Calculated properties

compound  symmetry  case  method  remark  result
TiAl3-type Pd3In  -  point defect Cu_In, 1 out of 8  GGA-PBEsol  doubtful  substitutional energy 1.90 eV
BaNi2Si  R-3m  -  r²SCAN  -  E_form -0.44 eV per atom
Cd3HgSe2Te2  Pm  Sb substituting for Se (next to 3 Cd and 1 Hg), 1 in 8  HSE  doubtful: the moment doesn't fit the electron count, so bands are partly filled on this k-mesh  calculated largest Eg near the Fermi energy 0.306 eV; calculated energy gap between occupied and unoccupied states 0.000 eV; M_tot per cell 0.500 Bohr magnetons; largest single-site spin moment (m_max) 0.134 Bohr magnetons
LaRh2SbAs  P4/nmm  (100) surface, 6.6 Å film  r²SCAN  -  surface energy σ 1.16 J m⁻²
MnAl  No. 221  point defect Zn_Al, 1 out of 16  GGA-PBEsol  doubtful  M_tot per cell 30.24 Bohr magnetons
TlAsS2  No. 2  -  SG4  -  hole conductivity effective mass (directional harmonic mean) 0.529 m_0
ScSCl  Pmmn  Sn substituting for Sc, 1 in 8  HSE06+D3(BJ)  -  calculated largest Eg near the Fermi energy 1.165 eV; calculated energy gap between occupied and unoccupied states 0.465 eV; M_tot per cell 1 Bohr magnetons; largest single-site spin moment (m_max) 0.303 Bohr magnetons
MnFe3Ni  No. 160  (11-20) surface, d_slab = 4.8 Å  HSE12s  -  calculated band gap 0.00 eV
MoNi5  No. 216  point defect Pb_Mo, 1 out of 4  WC  doubtful: it includes the strain energy of another functional's geometry  substitutional energy 1.08 eV
Mg2ScSn3  No. 65  -  DFT-LDA  -  near-Fermi-level density of states (DOS, window half-width ≈ 0.2 eV) 0.447 states/eV per atom
Pt3Sn4  C2/m  (001) surface, 10.8 Å film  GGA-PBEsol  -  surface energy σ 0.95 J m⁻²
CoAg  No. 164  point defect Fe_Co (3-fold site), dopant: Fe, 6.25%  OFR2  doubtful: differences from other cells or methods may come from unequal k-meshes, smearings or other settings  spin polarization near the Fermi level -57.00 %; M_tot per cell 28.41 Bohr magnetons
LaRhSi  No. 198  -  r²SCAN+D3(BJ)+SOC  -  near-Fermi-level density of states (DOS, window half-width ≈ 0.4 eV) 0.405 states/eV per atom
ordered LaTa0.5Nb0.5O4  No. 3  -  DD-r²SCANH  -  calculated largest Eg near the Fermi energy 5.763 eV; calculated energy gap between occupied and unoccupied states 5.763 eV
GeTiTe3  -  point defect Te_Ti^× in a sheet, cell size N_atoms = 30  GGA-PBEsol  -  work function Φ 4.42 eV
ordered YSc0.5In0.5N2  No. 65  -  r²SCAN  -  lattice parameter a 6.703 Å; b 9.528 Å; lattice parameter c 3.372 Å